dissociation of adsorbed SiHCl3 into adsorbed SiCl3 and H on the Si-terminated (111) surface of C54-phase TiSi2 with 8.8 preadsorbed Si atoms per nm², 1.36 nm² cell; r2SCAN+rVV10//rev-vdW-DF2 (remark: not checked against measurements); reaction energy with each species adsorbed separately -0.73 eV
reaction PtCl2(CO)2(g) + Si2H6(g) → PtSi(s) + SiCl2(g) + 2 CO(g) + 3 H2(g); rev-vdW-DF2 (remark: this method missed its lab check, putting depositions too far uphill); ΔE_elec of reaction -0.68 eV; ΔrG at 200 °C, pi = 1 bar for every gas -3.28 eV; ΔrG at 300 °C, pi = 1 bar for every gas -3.77 eV; ΔrG at 400 °C, pi = 1 bar for every gas -4.26 eV
amorphous multicomponent oxide with In, Ga and Zn cations in a mole ratio of 5:1:3, In atom (bonded to 5 O and 1 H; to 6 O without the defect; 1.97 Å from the defect) at interstitial H (charge -1; as H on metal; nearest metals Zn at 1.7 Å, In at 2.0 Å, In at 3.0 Å, Zn at 3.1 Å and In at 3.5 Å); HSE06 on r2SCAN geometries (remark: such values missed their lab check, which had only other elements; a learned potential made the glass; usually not the lowest form at this charge); ¹¹⁵In NQCC (C_Q) -235 MHz
one Hf atom on defect-free freestanding single-layer 1H-MoTe2; RPBE on r2SCAN+rVV10 geometries (remark: not checked against measurements; the top is a crossing of two electronic states; assumes that the spin changes freely); penetration barrier through the sheet from the most stable site 3.70 eV
amorphous silicon oxyfluoride (SiOF) whose F atomic fraction is 7% (represented by Si36F8O68), reaction Si-O + NH3 → Si-NH2 + H-O of one molecule with one Si-O bond, at one 1.62 Å bond picked as typical, with the attacked Si bonded to 4 O, and the leaving O to 2 Si at an angle of 141° to the bond; PBE0-D3(BJ) on r2SCAN+rVV10 geometries (remark: barely checked against measurements; the glass is a bond-switching model; probably about 0.2 eV too low, to judge by coupled cluster on molecules); energy of the transition state with respect to the separated reactants (free molecule and glass) 1.50 eV; ΔE‡ relative to the molecule's lowest minimum beside the bond 1.90 eV
non-crystalline InGaZnO4, In atom (bonded to 5 O at 2.10 to 2.17 Å), defect-free, quenched sample 6; r2SCAN with semicore states (remark: such values missed their lab check, which had only other elements; a learned potential made the glass; the sign means little, as η is near 1); ¹¹⁵In NQCC (C_Q) 130 MHz
heavily tellurium-doped 3C-SiC (F-43m, doping concentration 1.5×10²¹ cm⁻³, 3.12% C-site substitution), periodic array of neutral dopants, at the undoped r2SCAN lattice, no spin-orbit coupling; TASK on r2SCAN geometries (remark: not checked against measurements); cell volume times rms matrix element of the dopant potential between conduction states separated by 1.44 Å⁻¹ and lying 0.00 eV from the band edge 210 eV Å³
unimolecular gas-phase decomposition of Zr(SH)2 to Zr(SH) + SH; r2SCAN-D4//ωB97X-D3(BJ) (remark: not checked against measurements; a ground state's spin is unsure); bond dissociation energy at 0 K 4.01 eV
wurtzite AlN [P6_3mc], vacancy on the Al sublattice neighboring a substitutional B impurity at the Al site, charge 0, spin 3/2, about C1 symmetry; DD-PBE0 on HSE06 geometries; total spin population on the Al atoms 0.02 electrons; total spin population on the B atoms -0.01 electrons; total spin population on the N atoms 3.00 electrons
reaction [Ni(H2O)6]²⁺ + C2H4N4 ⇌ [Ni(C2H4N4)(H2O)5]²⁺ + H2O in aqueous solution, ligand, in any protonation state: 3-amino-1,2,4-triazole; ωB97M-V/SMD//B3LYP-D4 with 12 explicit outer waters (remark: this method missed its lab check; the method's mean absolute error on like measurements is 1.8 log units); log K for binding at 25 °C 5.6; standard reaction free energy ΔG° at 25 °C -32.0 kJ/mol
cubic BAs, Ta at an interstitial site, charge +1; DFT-PBEsol (remark: from a small supercell, whose images affect the defect strongly); tantalum–arsenic separation for the 4th to 6th closest neighbouring arsenic atoms 2.63 Å; Ta–As stretching force constant for the 4th to 6th nearest As atoms 8.1 eV/Å²
Al [Fm-3m], in tension along [110], other stresses relaxed; RPBE; Cauchy stress at 15% tensile strain 4.50 GPa; Cauchy stress at 16.2% tensile strain 4.44 GPa; Cauchy stress at 17.5% tensile strain 4.31 GPa